According to PBE+U, CsMnVO4 (R-3m) has a mass per unit volume of 3.45 g cm⁻³. At the r²SCAN+U level, orthorhombic Ra4FeO5 (Cmcm) shows a mass per unit volume of 8.03 g cm⁻³ and an energy relative to competing phases of 22 meV per atom. According to r2SCAN, rhombohedral Cs2HBr (R-3m) has a mass per unit volume of 3.53 g cm⁻³, an energy relative to competing phases of 20 meV per atom and a cohesive energy (E_coh) of 2.38 eV/atom. At the r2SCAN level, rhombohedral Fe3Al2Cr3O12 (R3) shows a mass per unit volume of 4.97 g cm⁻³, an energy relative to competing phases of 33 meV per atom and a cohesive energy (E_coh) of 5.63 eV/atom.